DFT results

Formula & Symmetry & Case & expt. & Method & Remark & Result \\
\hline
CaInN & - & (100) slab, about 11 Å thick (on the ordered crystal's own axes), with Ag for the outermost In & - & HSE & - & density of states N(E) averaged over approximately E$_F$ ± 0.2 eV 0.421 states/eV per atom \\
Lu$_5$Sn$_3$ & P6$_3$/mcm & - & - & LDA & - & density of states N(E) averaged over approximately E$_F$ ± 0.4 eV 0.572 states/eV per atom \\
Zr$_5$TaC$_2$N$_4$ & P$\bar{6}$m2 & - & - & r²SCAN & - & lattice parameter along the a axis 3.178 angstrom; c-axis lattice parameter 16.60 angstrom \\
zirconium germanate & I4$_1$/a & W replacing Zr (W$_\text{Zr}$), 1 in 4 & - & HSE & doubtful: the run may have ended in a false, metastable or unconverged electronic or spin state & calculated largest gap near E$_F$ 2.236 eV; calculated energy gap between occupied and unoccupied states 2.232 eV; total spin moment m$_s$ of the cell 2 Bohr magnetons; largest local magnetic moment (spin contribution) 1.237 Bohr magnetons \\
NiAs-type CoSb & P63/mmc & (11-20) surface, 3.8 Å film & - & HISS & doubtful & WF 4.40 eV \\
stannite Cu$_2$HgSnS$_4$ & - & Pt replacing Sn (Pt$_\text{Sn}$), 1 in 5 & - & rMS-RPBEl & doubtful: it includes the strain energy of another functional's geometry & substitution energy E$_{sub}$ 1.67 eV \\
BaCaS2 & P63/mmc & (11-20) surface, 10.4 Å film & - & HISS & - & calculated minimum direct band gap 3.291 eV \\
LiLuNiGe & F-43m & neutral Li vacancy, 32-atom cell, from the pure elements & - & PET-OMAD-S (machine-learned potential) & - & E$_{form}$ -0.61 eV \\
ordered Bi$_2$Te$_{1.5}$Se$_{0.5}$S & Cm & - & - & HSE06+D3 & - & enthalpy of mixing ΔH$_{mix}$ from the C2/m end members Bi$_2$Te$_2$S and Bi$_2$Se$_2$S 2.786 meV/atom \\
Cu2SiS3 & Fdd2 & I substituting for S (site 3 of 3), 1 in 12 & - & HSE & - & substitution energy E$_{sub}$ 2.27 eV \\
breyite (CaSiO3) & P-1 & Sb substituting for Si (site 1 of 3), 1 in 6 & - & LDA & - & total spin moment m$_s$ of the cell 1 Bohr magnetons; largest local magnetic moment (spin contribution) 0.200 Bohr magnetons \\
chalcopyrite copper gallium selenide & - & Zr replacing Cu (Zr$_\text{Cu}$), 1 in 8 & undoped CuGaSe2 (I-42d): band gap 1.68 eV (bulk) & HSE & doubtful: the moment doesn't fit the electron count, so bands are partly filled on this k-mesh & calculated largest gap near E$_F$ 0.701 eV; calculated energy gap between occupied and unoccupied states 0.000 eV; total spin moment m$_s$ of the cell 2 Bohr magnetons; largest local magnetic moment (spin contribution) 1.066 Bohr magnetons \\